Task: estimate the r2SCAN+U result for Cs3CrO4 [C2].
Answer: conduction-band effective mass 10.00 mₑ

Q: What does r²SCAN give for CdTcO4Br [C2/m]?
A: The average partial charge on cadmium by Bader partitioning is 1.32 e, the average partial charge on technetium by Bader partitioning is 2.63 e, the average partial charge on oxygen by Bader partitioning is -0.86 e and the average partial charge on bromine by Bader partitioning is -0.52 e.

Q: What does r²SCAN give for Ti2TaIr [P42/mmc]?
A: The elastic constant C11 is 351 GPa, the elastic constant C12 is 116 GPa, the elastic constant C13 is 130 GPa, the elastic constant C33 is 390 GPa, the elastic constant C44 is 64.7 GPa and the elastic constant C66 is 59.7 GPa.

Task: estimate the r2SCAN+rVV10 result for RbLuMnSe3 [Cmcm].
Answer: mean energy of the filled manganese 3d states measured from the valence band edge -2.47 eV, electron occupation of the 4p subshell per selenium atom 4.9 and mean energy of the filled selenium 4p states measured from the valence band edge -2.10 eV

Task: estimate the r²SCAN result for Mg3Ag2Sn [P4/mmm].
Answer: bare Drude plasma energy 7.66 eV, minimum unscreened plasma energy over polarizations 6.44 eV, lowest plasmon excitation energy 10.20 eV, plasmonic figure of merit −ε′/ε″ at 633 nm 1.9, solar absorptance of an opaque sample 16 % and VLT (10 nm film) 24 %

Q: What does r2SCAN+rVV10 give for Tl3BeCl5 [I4/mcm]?
A: The formation enthalpy is -1.42 eV atom⁻¹.

Task: estimate the r²SCAN result for LaNiAu [C2/m] (remark: metallic, and in good metals electrons carry most of the heat).
Answer: bulk modulus divided by modulus of rigidity 7.40, longitudinal speed of sound 3.22 km s⁻¹, shear wave velocity 1.09 km s⁻¹, mean sound speed 1.24 km s⁻¹, characteristic Debye temperature Θ 131 K and lower limit of lattice thermal conductivity 0.38 W m⁻¹ K⁻¹

Task: estimate the r2SCAN+U result for Co3Mn3Sb2O16 [P1].
Answer: effective mass of holes in the b direction 11 mₑ and hole effective mass at 15° from the normal to the bc plane 29 mₑ

Task: estimate the r²SCAN result for Mg4Au3Zn [P4/mmm].
Answer: calculated band-gap energy 0.00 eV

Task: estimate the r²SCAN result for Sr2Cu4AuGe3 [P-4m2].
Answer: formation enthalpy -0.36 eV atom⁻¹

Task: estimate the r²SCAN result for FeNi3Al [C2/m].
Answer: magnetization M 0.77 μB/atom

Q: What does r²SCAN give for Zr2V4Ga3N3 [C2/c]?
A: The Zr 4d partial density of states at the Fermi level per eV per Zr atom is 0.34, the V 3d partial density of states at the Fermi level per eV per V atom is 0.99, the Ga 4s partial density of states at the Fermi level per eV per Ga atom is 0.021, the Ga 4p partial density of states at the Fermi level per eV per Ga atom is 0.089 and the N 2p partial density of states at the Fermi level per eV per N atom is 0.089.

Q: What does r²SCAN give for YGaSi [Imma]?
A: The plasma frequency is 2.98 eV, the v_F,rms is 6.35 ×10⁵ m/s, the bulk resistivity × electron mean free path is 37.2 ×10⁻¹⁶ Ω m², the minimum plasma energy ħω_p is 2.68 eV, the maximum plasma frequency is 3.36 eV and the resistivity scaling figure of merit ρλ for the best axis is 32.4 ×10⁻¹⁶ Ω m².

Task: estimate the r²SCAN result for TiMn3Rh4 [P4/mmm].
Answer: V_zz at the Ti nucleus 1.46 ×10²¹ V/m², (V_xx − V_yy)/V_zz at the Ti site 0.00, absolute value of eQV_zz/h at the titanium nucleus 8.71 MHz and frequency of the uppermost Ti NQR line 1.87 MHz

Task: estimate the r²SCAN result for AgZn6Al3 [P-3m1].
Answer: bare Drude plasma energy 8.35 eV, minimum unscreened plasma energy over polarizations 7.53 eV, lowest plasmon excitation energy 13.02 eV, plasmonic figure of merit −ε′/ε″ at 633 nm 1.4, solar absorptance of an opaque sample 16 % and VLT (10 nm film) 11 %

Task: estimate the r²SCAN result for Zr4N5 [C2/m].
Answer: R(450 nm) 29 %, R(550 nm) 18 %, R(633 nm) 26 % and R(650 nm) 31 %